Calculated properties

Within HISS, a technetium substitutional on silicon in β-Si3N4 (total magnetic moment 0 μB for q = -3 and 1 μB for q = -4, metastable configuration at q = -4) (remark: one charge is never the lowest (negative U); an unsure charge correction; such values missed their lab check) is found to have a vertical excitation energy from the defect level to the CBM, initial charge state -4 of 1.63 eV and a vertical optical emission energy, defect to valence band, charge -4 before capture of 4.99 eV.
Within HISS + one-dimensional multiphonon theory with HSE06 coupling, a complex of a zirconium substitutional on silicon and a lithium interstitial in alpha-quartz SiO2 (total spin moment of 1 μB in the 0 charge state and 0 μB in the -1 charge state) (remark: a lower electronic state was found; one vibration describes it poorly; such values missed their lab check badly, and real capture can be far faster) is found to have a direct non-radiative multiphonon capture cross-section for electrons at room temperature, defect initially in charge state 0 of 1.4e-23 cm².
the gas-phase ligand exchange SiH(CH3)3 + Si(CH3)3(N(CH3)2) → SiH(CH3)2(N(CH3)2) + Si(CH3)4 was studied in PBE0-D3(BJ)//ωB97X-D3(BJ) (remark: not checked against measurements), where its ΔH of reaction at 298 K equals 0.5 kJ mol⁻¹.
Within HSE06 hybrid DFT, a complex of a tin substitutional on hafnium and a tungsten substitutional on hafnium in baddeleyite-type HfO2 (charge +1, spin 1/2, about C1 symmetry, nucleus: O with 1 W at 1.93 Å and 2 Hf at 2.17 Å, 1.93 Å from the atom with the most spin) is found to have an oxygen-17 hyperfine interaction tensor eigenvalue closest to zero of 7.16 MHz, a ¹⁷O A-tensor eigenvalue of intermediate magnitude of -8.69 MHz, a principal component of A(¹⁷O) with the largest absolute value of 12.1 MHz and a core-polarization contribution to the ¹⁷O isotropic hyperfine coupling constant of 1.17 MHz.
polar orthorhombic (Pca21) Hf0.5Zr0.5O2 with Sr on 3.12% of the cation sites and compensating vacancies on 1.56% of the O sites ((001) thin film, in-plane biaxial strain -2%, one Zr16Hf15SrO63 quasirandom supercell, homogeneous ferroelectric switching along the polar/spacer layer-exchange path) was studied in r²SCAN+rVV10 (remark: not checked against measurements), where its transition-state energy for polarization switching, relative to the initial polar state equals 66.2 meV per formula unit, its energy difference between the reversed and initial states at fixed dopant positions equals 28.0 meV per formula unit and its c-axis spontaneous polarization, half the polarization change on switching equals 55.3 μC cm⁻².
A complex of an yttrium substitutional on aluminum and the oxygen self-interstitial in α-Al2O3 (charge -1, spin 1/2, about C1 symmetry, nucleus: Al with 6 O at 1.84 to 2.04 Å, 1.9 Å from the atom with the most spin) was studied in HSE06 hybrid DFT (remark: this charge is never the stable one; the isotropic part lacks core polarization), where its ²⁷Al isotropic hyperfine coupling constant equals -11.8 MHz and its b(²⁷Al) = (A_∥ − A_iso)/2 equals 0.75 MHz.
the gas-phase dissociative ionization e⁻ + Ge(iPr)Cl3 → Ge(iPr)Cl2 + Cl⁺ + 2 e⁻ was studied in CCSD(T)//ωB97X-D3(BJ) (remark: not checked against measurements), where its E_th (thermochemical, 0 K) equals 16.96 eV.
An In atom (bonded to 6 O; 3.45 Å from the defect) at interstitial H (charge -1; as H on metal; nearest metals Ga at 1.8 Å, In at 1.9 Å, Zn at 3.0 Å, In at 3.4 Å and In at 3.4 Å) in amorphous indium gallium zinc oxide with an atomic ratio of In:Ga:Zn = 3:1:1 was studied in r2SCAN meta-GGA (remark: such values missed their lab check, which had only other elements; a learned potential made the glass; usually not the lowest form at this charge), where its indium-115 quadrupolar coupling C_Q equals 165 MHz and its electric-field-gradient (EFG) asymmetry η equals 0.51.
wurtzite-type AlN with yttrium on 25% of the cation sites, filling adjoining basal planes sequentially (unstressed, Al36Y12N48 simulation cell, collective (uniform) polarization switching through a layered hexagonal intermediate structure) was studied in r2SCAN meta-GGA (remark: the same calculation in r2SCAN+rVV10 missed its lab check; real films switch at far lower fields), where its intrinsic coercive field from the maximum slope of the switching path, forward equals 37.6 MV/cm and its backward-switching intrinsic E_c, from the steepest gradient of the energy–polarization path equals 37.8 MV/cm.
the pre-reaction complex of the gas-phase ligand exchange GaH(CH3)2 + BH3 → GaH2(CH3) + BH2CH3 (total electron spin 0) was studied in ωB97X-D3(BJ), where its Ga-C bond length (bond that breaks during the reaction) equals 1.95 Å, its Mayer bond index of the Ga-C bond that the reaction cleaves equals 1.09, its B-H bond length (bond that breaks during the reaction) equals 1.28 Å, its Mayer bond index of the B-H bond that the reaction cleaves equals 0.54, its distance between the Ga and H atoms that become bonded in the reaction equals 1.80 Å and its bond order (Mayer) of the Ga–H bond formed on going from reactants to products equals 0.40.
Ir migration by the vacancy mechanism in NiAl (Pm-3m) (starting from Ir on Al's site and a vacancy of Al, whose lowest pair has Ir moved to Ni's site, rich limits set by the pure elements or spontaneous vacancies, ignoring other compounds) was studied in PBEsol on r²SCAN geometries (remark: the same calculation in r2SCAN missed its lab check; a lower, disordered structure isn't counted; an upper bound; diffusion in real samples may be far faster), where its Ni-rich activation energy for diffusion via equilibrium vacancies equals 2.77 eV and its Al-rich activation energy for diffusion via equilibrium vacancies equals 3.88 eV.
Within RPBE//rev-vdW-DF2, SiH2I2* dissociation to SiHI2* + H* over Si-precovered, Si-terminated NbSi2(10-12) (13.7 adatoms/nm²) (slab area 1.53 × 10⁻¹⁴ cm² per cell) (remark: not checked against measurements; the layer has a lower arrangement that the search missed) is found to have a reaction energy with each species adsorbed separately of -0.82 eV.
Within r²SCAN+rVV10, a zero-bias junction of w-Al0.75Y0.25N(0001) with Zr-terminated ZrN(111) on both sides (8-cation-layer film, minority cations ordered in zigzag chains, NaCl-type ZrN electrodes strained to the film's lattice, monodomain, sharp interfaces) (remark: this method missed its lab check; carriers spilled into the film in r2SCAN+rVV10, so barriers and fields reflect a pinned band edge, not the interface; includes any change in the interface's bonding) is found to have a change in electron barrier height on polarisation reversal (pointing away from the electrode minus towards it) of -1.78 eV and an eff. screening length of -0.063 Å.
N2 adsorbed on CO-precovered Mo(110) with 10.7 CO per nm² (slab area 1.12 × 10⁻¹⁴ cm² per cell) was studied in rev-vdW-DF2 (remark: this method missed its lab check on clean surfaces; the layer rearranges into a higher form than its reference, and a lower one may exist), where its adsorbate binding energy (negative = attractive) equals -0.18 eV and its E_ads − E_ads(clean surface), positive if weaker equals 1.43 eV.
oxygen vacancy with incorporated hydrogen near the interface between amorphous Al2O3 and the amorphous SiO2 beneath it (d_int = 1.7 Å (in a-SiO2, from interface #1)) was studied in HSE06 hybrid DFT (remark: one site in one model; this method missed its lab check), where its Fermi contact coupling of 29Si at the atom carrying the most spin, charge state 0 equals -483.9 MHz.
Within TASK, N on O's site near the interface of amorphous Al2O3 on amorphous InGaZnO4 (2.7 Å into the amorphous InGaZnO4 from interface 2, at a site bonded to 1 Ga + 2 In + 1 Zn) (remark: one site in one model; the defect moves or rebonds away from this site; includes a wider rearrangement of the stack; not converged with the cell's size; an unsure charge correction; the same calculation in HSE06 missed its lab check) is found to have an E_t − E_v (+4/-1), a-InGaZnO4 of 1.06 eV.
A Hf atom (bonded to H and 8 C, and to 4 Ru of the surface) of intact adsorbed HfCp2Me2 on clean (0001) surface of ruthenium (at a coverage of 0.99/nm²) was studied in r²SCAN on r²SCAN+rVV10 geometries (remark: partly dissociated, with a bond stretched by over 18%), where its initial-state Bader charge of Hf (no core hole) equals 1.85 e, its q_Bader(Hf) with the core hole (hole charge included) equals 1.51 e and its Bader electrons gained by the adsorbate upon core-hole creation (overestimates the charge transfer) equals 1.15.
A Zn atom (bonded to 6 O at 1.91 to 2.27 Å) in amorphous In-Ga-Zn oxide (In:Ga:Zn = 2:1:3) (defect-free, quenched sample 3) was studied in LAK on r²SCAN geometries (remark: such values missed their lab check; a learned potential made the glass), where its ⁶⁷Zn NQCC (C_Q) equals -26.6 MHz.
Within r2SCAN meta-GGA, In2O3 (Ia-3) at a substitutional I doping level of 1.9×10²¹/cm³ (4.17% of O positions) (neutral dopants in a periodic supercell, undoped r2SCAN lattice parameters, without SOC) (remark: not checked against measurements) is found to have a calculated centre of gravity of the lowest impurity band in the gap above the valence-band edge of 0.19 eV, a calculated bottom of the lowest impurity band in the gap, above the valence band edge of 0.11 eV, a calculated top of the lowest impurity band in the band gap, measured from the valence band maximum of 0.28 eV, an occupancy of the lowest-energy impurity band lying in the gap of 100 %, a percentage of the lowest impurity band in the gap residing on I of 22 % and a share of the lowest impurity band in the gap residing on I's neighboring atoms of 5 %.
Within HSE06 hybrid DFT, the F_O defect in a-In-Zn-O (In/Zn = 1/5) (remark: a learned potential made the glass; not checked against measurements; some of its traps are shallow in r2SCAN, and may ionise in a larger cell) is found to have a σ of ε(+1/-1) over sites of 0.32 eV.
Ag interstitial in a-La2O3 (averaged over the lowest-energy site in each cell) was studied in r²SCAN+rVV10 on r²SCAN geometries (remark: not checked against measurements; a learned potential made the glass), where its ε(+/-) − E_v equals 2.24 eV.
outward O diffusion at Mo3Si(110) (Si-terminated) (O areal density 1.5 nm⁻², from the energetically preferred site 2.15–4.3 Å below the surface to that in the top 2.15 Å) was studied in rev-vdW-DF2 (remark: not checked against measurements; not the effective barrier, as the route passes a lower minimum that would trap the atom), where its energy of the saddle point relative to the starting site, without zero-point energy equals 0.51 eV.
Within rev-vdW-DF2, an ordered monolayer of the carboxylic acid C7H6O2 (R-COOH → RCOO* + H*, R = phenyl, H* on a surface anion) on bare tetragonal SrTiO3(001), TiO2-ended (coverage 4.95 molecules nm⁻², 3 per surface cell) (remark: this kind of calculation missed its lab check; such tilts were far too large) is found to have an average tilt of the tails away from the perpendicular to the surface of 15.3 degrees.
A C atom (in C3H7O; bonded to 3 H and C; one of 2 alike) of reacted iPrOH (split into C3H7O (on Ta) and H (on Ta)) on bare θ-TaN(0001), ending in Ta (coverage 1.12 per nm²) was studied in RPBE ΔSCF on r²SCAN+rVV10 geometries (remark: not checked against measurements; the surface is metastable, as it has a lower form; other products may be lower), where its core-level C 1s binding-energy shift (relative to C bonded to 3 H and C in gaseous iPrOH, a mean over 2 such atoms, after adding the adsorbate-free surface's work function) equals -0.83 eV.
Within DFT (PBEsol), tin-doped tetragonal-phase ZrO2 (P42/nmc), doping level 6.25% of cation sites (coherent with the (111) plane of the polar phase at -2% biaxial strain, in its own most stable orientation, one SQS supercell (Zr30Sn2O64)) (remark: the same calculation in r2SCAN+rVV10 missed its lab check; the tetragonal cell is distorted, and is tetragonal only on average; functionals disagree widely) is found to have an orientationally averaged static dielectric constant, clamped cell of 21.8, a static permittivity normal to the film at fixed strain, with its fourfold axis at about 55° to the film's normal of 18.3, a smallest principal component of the clamped static dielectric tensor of 15.3, a middle eigenvalue of the static dielectric tensor at fixed strain of 18.7 and a highest principal static relative permittivity at constant strain of 31.4.
atomic F on Si-terminated PtSi(011) (b < a < c setting) with 12.7 Pt per nm² preadsorbed (slab area 1.58 × 10⁻¹⁴ cm² per cell) was studied in rev-vdW-DF2 (remark: the surface itself rearranges; the layer has a lower arrangement that the search missed; the layer is metastable), where its minimum bond length from adsorbed-species fluorine to surface silicon equals 1.61 Å.
Within HISS, one H substituting for O in amorphous In-Ga-Sn oxide (In:Ga:Sn = 4:1:1) (site average) (remark: a learned potential made the glass; not checked against measurements; some of its traps are shallow in r2SCAN, and may ionise in a larger cell; leaves out sites that trap nothing; at some sites another trap is over 1 eV lower) is found to have an E_c − ε(+/-) of -0.61 eV and a +1/-1 defect level depth below the conduction band edge (positive = below E_C), after any hop to a lower-energy site in each charge state of -0.79 eV.
The reaction Si-O + H2S → Si-SH + H-O of one molecule with one Si-O bond in porous OSG low-k dielectric (SiCOH) with Si:CH3 = 3:2 (represented by Si27C18O45H54) (attack on Si bonded to 4 O, cleaving one typical 1.61 Å bond to O that bridges 2 Si at 149°) was studied in rev-vdW-DF2 on r²SCAN+rVV10 geometries (remark: barely checked against measurements; the glass is a bond-switching model; probably about 0.2 eV too low, to judge by coupled cluster on molecules), where its TS energy (relative to the isolated molecule and bare glass) equals 1.76 eV and its activation energy E_a from the lowest-energy pre-reaction state at the bond equals 2.17 eV.
gaseous Y(NH2)(OiPr)2 (name: amidodiisopropoxoyttrium) was studied in ωB97M-V without VV10//ωB97X-D3(BJ), where its magnitude of the dipole moment equals 0.39 D.
An O atom (bonded to 1 In, 1 Ga and 1 Zn; 2.67 Å from the defect) at an O vacancy with one H 2.2 Å away (charge -1; as H on metal; the missing O was bonded to 2 Ga and 1 Zn; the metals nearest to the vacant site are Ga at 1.6 Å, Zn at 1.7 Å, Ga at 2.7 Å, Zn at 3.1 Å and Zn at 3.2 Å) in amorphous indium gallium zinc oxide with an atomic ratio of In:Ga:Zn = 1:1:2 was studied in LAK on r²SCAN geometries (remark: such values missed their lab check; a learned potential made the glass; metals trap two of the electrons, and in HSE06 such forms are almost never as stable as charge +1; includes a lasting rearrangement of the glass), where its C_Q(¹⁷O) equals 3.83 MHz.
Ge on Zr's site next to interstitial F in monoclinic ZrO2 (P21/c) (charge 0, spin 1/2, about C1 symmetry, nucleus: F with 3 Zr at 2.15 to 2.64 Å and 3 O at 2.40 to 2.46 Å, part of the defect, 2.4 Å from the atom with the most spin) was studied in r²SCAN on HSE06 geometries (remark: a lower, rearranged state exists), where its net spin within the atom's Voronoi cell equals 0.000 electrons.
A C atom (bonded to 3 H and Si; one of 6 alike) of intact adsorbed SiMe3(NHSiMe3) on bare GaAs(110) (coverage 0.74 per nm²) was studied in r²SCAN ΔSCF on r²SCAN+rVV10 geometries (remark: not checked against measurements), where its core-level C 1s binding-energy shift (relative to C bonded to 3 H and Si in gaseous SiMe3(NHSiMe3)) equals 0.07 eV, its initial-state part of the C 1s shift (relative to C bonded to 3 H and Si in gaseous SiMe3(NHSiMe3)) equals 1.29 eV and its final-state (screening) part of the C 1s shift (relative to C bonded to 3 H and Si in gaseous SiMe3(NHSiMe3)) equals -1.22 eV.